DFT results

PBEsol on r2SCAN geometries gives the recoil ejection of F from the surface of amorphous HfO2 with 6.7 OH per nm², then modified (added HF: 0.8 per nm²) (F coordinated to 1 Hf of the surface, topmost atom 0.48 Å higher, F kicked straight out along the normal, lateral cell area 1.19 nm², 0 K) (remark: not checked against measurements; a learned potential made the glass) an unrelaxed binding energy of F (cost of removal as a neutral atom, all atoms fixed) of 7.61 eV. DFT-r2SCAN gives zirconium on the silicon site complexed with zirconium on the silicon site in alpha-quartz silica (net magnetization 1 μB (q = +1), 0 μB (q = 0)) (remark: it has rearranged away from the named sites; the pair isn't bound at some charges; this method missed its lab check) an ε(+/0) − Ev of 0.01 eV and an Ec − ε(+/0) of 6.60 eV.